Computed values

molybdenum(IV) telluride in P2₁/m, No. 11, free-standing 2D crystal, thickness 1 layer
functional: PBE+D3(BJ)
cleaving energy: 0.59 J/m^2

Cs₂BiSbO₄ in C2, No. 5, N_O defect (next to 1 Sb), with 25% nitrogen
functional: GGA-PBEsol
net magnetic moment of the simulation cell (spin only): 0.956 μB
maximum local spin moment: 0.256 μB

rock-salt scandium(III) nitride in Fm3̄m, No. 225, (001) face, 20.3 Å thick layer
functional: r2SCAN+D3(BJ)-ATM
conduction band minimum below the vacuum level: 3.41 eV

Ti₃Nb₃Al₂C₄ in P3m1, No. 156, Hg_Al defect (next to 6 Al and 6 Nb), with 25% mercury
functional: LDA
D(E) averaged from about 0.4 eV below to about 0.4 eV above E_F: 0.361 states/eV per atom

Ba2ZnTeO6 in I4/mmm, Y substituting for Ba, 1 in 6
functional: GGA-PBEsol
unit-cell parameter a: 5.766 Å
c-axis length: 8.119 Å
mean dopant–neighbour distance over the 12 closest atoms: 2.763 Å
relative change in mean atomic volume: 0.003 %

Ni₂AlBi in Pmn2₁, No. 31
functional: LDA
atomic volume: 15.0 Å³ per atom

MnCo₂ in P3̄m1, No. 164
functional: PET-OMat-S (machine-learned potential)
formation enthalpy: 0.07 eV/atom

TiNbS₄ in Cmmm, No. 65, Cl_S defect (next to 2 Nb and 1 Ti), 1 out of 16
functional: GFN1-xTB (tight binding)
D(E) averaged from about 0.4 eV below to about 0.4 eV above E_F: 0.859 states/eV per atom

TaW in Cmmm, No. 65
functional: r²SCAN
D(E) averaged from about 0.4 eV below to about 0.4 eV above E_F: 0.689 states/eV per atom

ScGaGeSiO₇ in P1, No. 1
functional: rSCAN
electron band mass: 0.46 m_e

orthorhombic zinc monoantimonide, (010) face, 7.8 Å thick layer
functional: GGA-PBE
surface energy per unit area: 0.33 J/m^2

hexagonal diamond elemental silicon in P6₃/mmc, No. 194, (0001) face, 15.8-Å-thick slab passivated with hydrogen
functional: GGA-PBE
IP: 4.53 eV

ordered Cd₀.₂₅Mg₀.₇₅Se₀.₂₅Te₀.₇₅ in Pmm2, No. 25, In_Mg defect (next to 1 Se and 3 Te), 1 out of 12
functional: r2SCAN0
remark: doubtful
net magnetic moment of the simulation cell (spin only): 1 μB

ordered Ta₀.₅Nb₀.₅Ru₃ in P4/mmm, No. 123, Ru_Ta⁰ defect, calculated in a cell of 32 atoms
functional: LDA
D(E) averaged from about 0.4 eV below to about 0.4 eV above E_F: 1.018 states/eV per atom

lithium selenoindate in Pna2₁, No. 33, (010) face, 12.8 Å thick layer
functional: MACE-MPA-0+D3(BJ) (machine-learned potential)
surface energy per unit area: 0.56 J/m^2

B1 sodium hydride, (001) face, 7.2 Å thick layer
functional: HSE06@PBE
IP: 4.88 eV